First-principles data

## Mg2PtSi in #194
r2SCAN, harmonic results
lowest Γ-point optical phonon frequency (r2SCAN, negative if imaginary): 77 1/cm
r2SCAN maximum zone-center phonon frequency without the nonanalytic correction: 337 1/cm
softest cell-doubling zone-boundary phonon in r2SCAN (imaginary frequencies given as negative): 54 1/cm
r2SCAN most negative phonon frequency (0 if no imaginary modes): 0 1/cm
phonon cutoff frequency from r2SCAN: 415 1/cm
average phonon frequency ⟨ω⟩ calculated with r2SCAN: 216 1/cm